Cs$_{2}$U$_{2}$O$_{7}$ (C2/m, monoclinic), holes
functional: r2SCAN with spin–orbit coupling
remark: The undoped crystal's own electrons and holes change the coefficient by 10 μV/K or more up to 10¹⁸ per cm³ at 900 K, and the second set's often at heavier doping and lower temperature too. Those values hang on the gap, and on giving electrons and holes the same relaxation time. r2SCAN usually makes a gap too narrow. HSE06 gives these bands a gap of 2.96 eV
Seebeck coefficient at 600 K (doping 1e+18 per cm³): 692 μV/K
Seebeck coefficient at 600 K (doping 1e+19 per cm³): 494 μV/K
Seebeck coefficient at 600 K (doping 1e+20 per cm³): 297 μV/K
Seebeck coefficient at 600 K (doping 1e+21 per cm³): 110 μV/K

CaPdTe (P6$_{3}$/mmc, hexagonal), holes
functional: r2SCAN with spin–orbit coupling
remark: The undoped crystal's own electrons and holes change the coefficient by 10 μV/K or more up to 10¹⁸ per cm³ at 300 K, up to 10¹⁹ at 600 K and up to 10²⁰ at 900 K, and the second set's often at heavier doping and lower temperature too. Those values hang on the gap, and on giving electrons and holes the same relaxation time. r2SCAN usually makes a gap too narrow. HSE06 gives these bands a gap of 0.14 eV
Seebeck coefficient at 600 K (doping 1e+18 per cm³): 42 μV/K
Seebeck coefficient at 600 K (doping 1e+19 per cm³): 125 μV/K
Seebeck coefficient at 600 K (doping 1e+20 per cm³): 98 μV/K